CrFeSb₄ (110) [P2/m, #10], 5.5 Å film by DFT-r2SCAN -> density of states N(E) averaged over approximately EF ± 0.2 eV 0.353 states/eV per atom, spin polarisation near the Fermi level -53.54 %, max. atomic spin moment ms 2.543 μB
B2 thorium monoantimonide (110), 10.8 Å film by DFT-r2SCAN -> nearest-neighbor distance averaged over all atoms 3.271 Å, film thickness (nucleus to nucleus) 8.413 Å, minimum atomic pair distance r_min 3.193 Å
NbRhCoGa [F4̄3m, #216], Zn_Ga, 1 in 8 by PBEsol+DMFT -> maximum long-time d-shell magnetic moment in the paramagnetic phase 1.222 μB, largest instantaneous d-shell moment m_inst 1.698 μB
Cs2IrOCl5 [Cmcm], (001) surface, 12.9 Å film by HISS -> electron affinity (EA) 4.47 eV